Within PBE+D3(BJ), MgAgAs-type LuAuSn (+1.6% [001] uniaxial strain) is found to have a density of states within about 0.2 eV of the Fermi level of 0.080 states/eV per atom.